compound; system; functional; remark; initial-state Zn 1s binding-energy shift (relative to its element's mean in the defect-free film) [eV]; initial-state Zn 1s binding-energy shift (relative to the same atom without the defect) [eV]
a-InGaZnO4; "Zn atom (bonded to 4 O; 2.78 Å from the defect) at interstitial H (charge -1; as a hydroxyl; nearest metals In at 2.6 Å, Zn at 2.6 Å, Ga at 2.7 Å, In at 2.7 Å and In at 2.7 Å)"; r²SCAN; "not checked against measurements; a learned potential made the glass; metals trap two of the electrons, and in HSE06 such forms are almost never as stable as charge +1; without the cell's charged background, about 0.2 eV higher per unit of positive charge; with the core hole its sign may differ"; -0.35; -0.07